Calculated properties

According to Boltzmann equation in the hybrid HSE06, Al₄GdNd₃O₁₂ (space group Pm) (remark: without scattering by spins) has a max/min LTC anisotropy at 300 K (DFT-HSE06 + BTE) of 1.26, a LTC in the most thermally resistive direction at 300 K from the phonon Boltzmann equation at the HSE06 level of 6.27 W/m·K and an average lattice thermal conductivity at 300 K (HSE06) of 7.2 W/m·K.

At the r2SCAN+D4 level, wurtzite-derived MoZn₃N₄ shows a mass density of 6.02 g/cm³ and an energy relative to competing phases of -124 meV atom⁻¹.

At the DFT-r2SCAN level, Al₃Co₄Fe (space group Im3̄m) shows a mean linear thermal expansion coefficient at 300 K within the full quasi-harmonic approximation (r2SCAN) of 10.2 ppm/K, a percentage of the positive CTE contribution offset by negative-Grüneisen modes at 300 K (r2SCAN) of 0.00 % and an abs(mean αL − 21 × 10⁻⁶/K) at 300 K (r²SCAN) of 11.3 ppm/K.

At the DFT-r2SCAN level, the (10-10) surface of CaLa2C (space group P-3m1) shows a surface energy of 0.7 J m-2.

At the DD-RSH-CAM with spin-orbit coupling level, LaInS3 (space group Pnma) shows a calculated bandgap difference (lowest direct − fundamental, DD-RSH-CAM) of 0.23 eV.

At the TASK level, spinel magnesium thioindate shows a calculated smallest vertical gap minus fundamental gap at the TASK level of 0.00 eV.

According to DFT-r2SCAN, RhCa₃C₄ (space group Immm) has a mass density of 3.87 g/cm³, an energy relative to competing phases of 159 meV atom⁻¹, a cohesive energy Ec of 5.42 eV/atom and a density of states at the Fermi energy of 0.47 per eV per atom.

At the DFT-HSE06 level, ordered Sc₀.₅In₀.₅N (space group Pmc2₁) shows a net spin moment of 0.0 μB/atom.

At the DFT-r2SCAN level, the (101) face of RuNb₈ (space group I4/mmm) shows a surface energy of 2.6 J m-2.

At the DFT-r2SCAN level, Y₂LiSi₂ (space group P4/mbm) shows a bulk modulus B of 71 GPa.

At the a photodiode's simulation (drift-diffusion, with HSE06's gap and carriers and r2SCAN's spectrum) level, ordered Mg₀.₅Cd₀.₅GeP₂ (space group I4̄) (wavelength: 213, thickness: 1200, diameter: 40, bias: 3, gap: HSE06, bands: hse06) shows a PD bandwidth of 20.31 GHz, a photodiode quantum efficiency (QE) at 213 nm of 100 %, an efficiency-bandwidth product of 20.31 GHz and a photocurrent density at saturation of 2211.9 A/cm².

According to DFT-r2SCAN, the (112̄3) face of CrTm₃O₆ (space group R3̄) (remark: may be polar) has a surface energy of 1.6 J m-2.

At the DFT-r2SCAN level, rock-salt lanthanum monoselenide (space group Fm3̄m) shows a ratio of the second-largest to the largest principal plasma energy of 1, a solar absorptivity of a planar surface of 44 %, a T_vis (daylight, 200 nm thick film) of 0.00 %, a negative of the ratio of the real to the imaginary part of the permittivity at 555 nm of 0.00, a reflectivity R(λ = 555 nm) of 29 % and a variation of reflectance R with polarisation at 555 nm of 0 points.

At the DFT-r2SCAN level, TiHf₂O₆ (space group C2/c) shows a heat of formation of -3.6 eV/atom.

According to DFT-r2SCAN, Co₆H (space group P3̄1m) (wavelength: 633, thickness: 10) has a minimum plasma energy over polarizations of 5.15 eV, a ratio of the second-largest to the largest principal plasma energy of 0.97, a reflectivity R(λ = 633 nm) of 65 %, a negative of the ratio of the real to the imaginary part of the permittivity at 633 nm of 0.18, a CIELAB lightness of 85 and a CIELAB red–green component of 1.

At the DFT-r2SCAN level, the (111) face of Ni₃Co₅ (space group Cmmm) shows a surface energy of 2.6 J m-2.